DFT results

| Crystal | Case | Theory | Remark | Transition-state energy relative to the adsorbed reactant [eV] |
|---|---|---|---|---|
| reaction tmm* → CH2C(CH)CH2* + H* on Ru(10-15) | tmm: trimethylenemethane | RPBE//rev-vdW-DF2 | - | 0.84 |
| reaction MoH2Cp2* → MoHCp2* + H* on Mo(110) precovered with 11.4 NH per nm² | 1.75 nm² cell | RPBE//rev-vdW-DF2 | it may split as it lands; the reactant is unbound in this method, so this means little | 2.81 |